monoclinic HfO2 (P21/c), interstitial Fe, charge -1, spin 1/2, about C1 symmetry, nucleus: Hf with 7 O at 2.08 to 2.28 Å and 1 Fe at 2.74 Å, 2.74 Å from the atom with the most spin | HSE06 (remark: hardly checked against measurements for such a metal; the orbital term is left out, and may be large; the isotropic part lacks core polarization) | A_iso(¹⁷⁷Hf) -10.7 MHz | ¹⁷⁷Hf anisotropic hyperfine parameter b (A∥ = a + 2b) -3.31 MHz
ordered Hf0.5Zr0.5O2 (Pc), Hf-site Ti, polar orthorhombic phase, Hf and Zr in alternate (001) planes, charge -1, spin 1/2, about C1 symmetry, nucleus: Hf with 7 O at 2.04 to 2.30 Å, 3.75 Å from the atom with the most spin | HSE06 (remark: hardly checked against measurements for such a metal; the isotropic part lacks core polarization) | A_iso(¹⁷⁷Hf) 1.20 MHz | ¹⁷⁷Hf anisotropic hyperfine parameter b (A∥ = a + 2b) 0.15 MHz